Simulation summary

Calculations on rupture of the Si-O bond of Si(OH)2-O in cyclic Si(OH)2O(SiH2O)4 by H2F3⁻ in water, Si(OH)2O(SiH2O)4 serving as a cluster model of SiO2 (3 additional explicit H₂O, etchant at 1 mol L⁻¹, associative reaction path) with ωB97M-V/SMD//B3LYP-D4 (remark: this method missed its lab check) yield a gas-phase electronic energy term in the Gibbs free energy barrier ΔG‡ at 25 °C of -75.6 kJ mol⁻¹, a continuum solvation contribution to ΔG‡ at 25 °C of 39.4 kJ mol⁻¹, a zero-point vibrational energy (ZPVE) contribution to the Gibbs energy of activation at 25 °C of 9.1 kJ mol⁻¹, a thermal enthalpy term in the activation free energy at 25 °C of -3.4 kJ mol⁻¹ and an entropic barrier −TΔS‡ at 25 °C of 66.9 kJ mol⁻¹.